Simulation summary

Task: estimate the WC result for A15 V3Ge (uniaxial strain ε = +1.2% along [110]).
Answer: density of states within about 0.2 eV of the Fermi level 1.546 states/eV per atom

Q: What does PBEsol give for tetragonal ordered ZnS0.25Se0.5Te0.25 in No. 121?
A: The lowest optical phonon at the zone centre (negative if imaginary) is 66.39 cm⁻¹.

Task: estimate the LDA result for monoclinic Hf2HgI2Br2 in No. 12.
Answer: formation energy -1.08 eV/atom

Task: estimate the r2SCAN result for BaNiGa in P-6m2.
Answer: density 5.826 g/cm³, mean distance to the nearest neighbour 2.768 Å, lattice constant a 4.180 Å, lattice constant c 5.004 Å and mean distance from the Ga site to its 3 nearest neighbours 2.414 Å

Task: estimate the PBE0 result for β-Ga2O3 (uniaxial strain ε = -0.8% along [100]).
Answer: calculated smallest direct gap 4.853 eV
Measurements on unstrained Ga2O3 (β, C2/m) find a smallest direct gap of 4.9 eV (ARPES).

Q: What does PBEsol give for Na4AuI2Cl in P2/m?
A: The volume is 28.4 Å³/atom.

Task: estimate the r2SCAN result for OsPt2 in P-3m1 (remark: without LO-TO splitting).
Answer: highest zone-center phonon 175 cm-1

Q: What does r2SCAN give for monoclinic ScGa2AlO6 in No. 12?
A: The formation energy is -2.69 eV/atom.

Task: estimate the r2SCAN result for tetragonal HfS in No. 109.
Answer: volume 17.1 Å³/atom

Task: estimate the HSE06 result for orthorhombic NbVFe in No. 74.
Answer: lowest optical phonon at the zone centre (negative if imaginary) 82.96 cm⁻¹

Task: estimate the PBEsol result for rhombohedral BaHfS3 in No. 167.
Answer: volume 23.9 Å³/atom

Task: estimate the AM05 result for monoclinic ordered Pb2CdSe1.5Te1.5 in No. 8 (remark: doubtful).
Answer: electron effective mass 0.19 m_e